Computed values

r²SCAN run on AlTa3S6 (#193) finished: (ρλ)_max (worst transport axis) = 685 ×10⁻¹⁶ Ω m²